Task: estimate the HSE06 result for Al₁₀As₃P₅Sb₂ (Pm) (remark: doubtful: it includes the strain energy of another functional's geometry).
Answer: mixing enthalpy with respect to R3̄m Al₅As₄Sb and R3̄m Al₅P₄Sb 7.123 meV atom⁻¹

Q: What does PBEsol give for Cs₂RuF₂I₂Br₂ (Fmmm)?
A: The net magnetic moment μ is 0.2 μB/atom.